DFT results

When MgNi2Ga (space group Fm-3m) is calculated with r2SCAN meta-GGA, the modulus of rigidity is 46 GPa and the E-modulus is 124 GPa. We ran DFT (PBEsol) on AlB$_2$ (space group P6/mmm, no. 191) and found that its modulus of rigidity is 124 GPa and its E-modulus is 305 GPa. In experiments on it, the Young's modulus is 500 GPa (platelet). We ran r2SCAN meta-GGA on CaY4N4 (space group R3m) and found that its modulus of rigidity is 49 GPa and its E-modulus is 126 GPa. We ran r2SCAN meta-GGA on Zr3TaN4 (space group Pm-3m) and found that its modulus of rigidity is 157 GPa and its E-modulus is 397 GPa. We ran r2SCAN meta-GGA on VGe$_2$ (space group I4/mmm, no. 139) and found that its modulus of rigidity is 115 GPa and its E-modulus is 273 GPa. When MnAl$_7$Nb$_8$O$_{31}$F (space group Pm, no. 6) is calculated with r2SCAN meta-GGA, the modulus of rigidity is 72 GPa and the E-modulus is 191 GPa. We ran r2SCAN meta-GGA on SrLaAlTiO$_6$ (space group P4mm, no. 99) and found that its modulus of rigidity is 125 GPa and its E-modulus is 309 GPa. We ran DFT (PBEsol) on Mo$_4$RuPd$_3$ (space group P4mm, no. 99) and found that its modulus of rigidity is 85 GPa and its E-modulus is 229 GPa. We ran r2SCAN meta-GGA on ZnSn$_3$O$_7$ (space group P-1, no. 2) and found that its modulus of rigidity is 74 GPa and its E-modulus is 194 GPa. We ran r2SCAN meta-GGA on Ba$_2$Mg$_4$Cu$_6$Si$_3$ (space group R-3m, no. 166) and found that its modulus of rigidity is 30 GPa and its E-modulus is 73 GPa. When Cd$_2$In$_2$Te$_5$ (space group C2, no. 5) is calculated with r2SCAN+rVV10, the modulus of rigidity is 14 GPa and the E-modulus is 37 GPa. When W$_2$CoIr$_3$ (space group P2$_1$/m, no. 11) is calculated with r2SCAN meta-GGA, the modulus of rigidity is 166 GPa and the E-modulus is 426 GPa. We ran r2SCAN meta-GGA on Ge$_3$Sb$_2$O$_9$ (space group P6$_3$/m, no. 176) and found that its modulus of rigidity is 27 GPa and its E-modulus is 65 GPa. When Co$_2$AlSi$_3$ (space group Pn-3m, no. 224) is calculated with r2SCAN meta-GGA, the modulus of rigidity is 75 GPa and the E-modulus is 197 GPa. We ran r2SCAN meta-GGA on BeCN$_2$ (space group I-4m2, no. 119) and found that its modulus of rigidity is 39 GPa and its E-modulus is 107 GPa. When Co$_3$Al$_2$Si (space group P-3m1, no. 164) is calculated with r2SCAN meta-GGA, the modulus of rigidity is 119 GPa and the E-modulus is 301 GPa. When Fe2O3 (space group C2/m) is calculated with r2SCAN meta-GGA, the modulus of rigidity is 27 GPa and the E-modulus is 73 GPa. Experimentally, Fe2O3 (hematite, R-3c) has a Young's modulus of 275 GPa. Experimentally, Fe2O3 (trigonal, R-3c) has a shear modulus of 93 GPa (polycrystal, 293 K). We ran r2SCAN meta-GGA on Ba$_3$Ir$_2$O$_9$ (space group R-3c, no. 167) and found that its modulus of rigidity is 32 GPa and its E-modulus is 85 GPa. When Co$_5$Ge (space group C2/m, no. 12) is calculated with r2SCAN meta-GGA, the modulus of rigidity is 72 GPa and the E-modulus is 194 GPa. We ran r2SCAN+rVV10 on Sr3Pd2B2ON2 (space group I4/mmm) and found that its modulus of rigidity is 60 GPa and its E-modulus is 153 GPa. We ran r2SCAN meta-GGA on BeSi4O9 (space group Aem2) and found that its modulus of rigidity is 45 GPa and its E-modulus is 107 GPa. We ran r2SCAN meta-GGA on YAgS$_2$ (space group Pnma, no. 62) and found that its modulus of rigidity is 25 GPa and its E-modulus is 67 GPa. When CdZn$_2$Sn$_3$N$_6$ (space group Pna2$_1$, no. 33) is calculated with r2SCAN+rVV10, the modulus of rigidity is 62 GPa and the E-modulus is 163 GPa. We ran r2SCAN meta-GGA on Ta$_4$AgSe$_2$ (space group I4/mmm, no. 139) and found that its modulus of rigidity is 46 GPa and its E-modulus is 122 GPa. When Pt5Ag (space group Pmmn) is calculated with r2SCAN meta-GGA, the modulus of rigidity is 54 GPa and the E-modulus is 149 GPa. We ran r2SCAN meta-GGA on RhTi$_3$V$_4$S$_{14}$ (space group P3, no. 143) and found that its modulus of rigidity is 36 GPa and its E-modulus is 89 GPa. When Ta$_{48}$Ge$_{15}$Sb (space group P1, no. 1) is calculated with r2SCAN meta-GGA, the modulus of rigidity is 81 GPa and the E-modulus is 215 GPa. We ran r2SCAN meta-GGA on Gd$_3$YO$_6$ (space group R-3, no. 148) and found that its modulus of rigidity is 59 GPa and its E-modulus is 155 GPa. When YTeF (space group P-6m2, no. 187) is calculated with r2SCAN+rVV10, the modulus of rigidity is 45 GPa and the E-modulus is 114 GPa. When ZnFe$_2$(SeO$_3$)$_4$ (space group Pc, no. 7) is calculated with r2SCAN+U, the modulus of rigidity is 27 GPa and the E-modulus is 69 GPa. We ran r2SCAN meta-GGA on Mg$_4$MnTaN$_6$ (space group Cm, no. 8) and found that its modulus of rigidity is 56 GPa and its E-modulus is 147 GPa. We ran r2SCAN meta-GGA on Ba$_2$LaSF$_5$ (space group P4/nmm, no. 129) and found that its modulus of rigidity is 31 GPa and its E-modulus is 82 GPa.